According to DFT (r2SCAN), MnVO2S2 (space group Pm) (at 8 GPa) (remark: doubtful) has a V/N of 12.8 Å^3/atom.

At the GFN1-xTB (tight binding) level, Ga5SbP4As2 (space group Cm) (remark: without LO-TO splitting) shows a highest-frequency Γ mode without LO–TO splitting of 356 cm-1.